| Compound | Space group | Method | Reflectance at 450 nm [%] | Reflectance at 550 nm [%] | Reflectance at 633 nm [%] | Reflectance at 650 nm [%] |
|---|---|---|---|---|---|---|
| yttrium cobalt silicide Y2Co3Si | R-3m, no. 166 | r²SCAN | 51 | 52 | 57 | 58 |
| Mg6Rh5Pt intermetallic | Immm, no. 71 | r²SCAN | 54 | 58 | 59 | 59 |
| NbCo7 intermetallic | Fm-3m, no. 225 | r²SCAN | 65 | 58 | 66 | 66 |
| LaScS2 | R-3m | r²SCAN | 13 | 42 | 69 | 73 |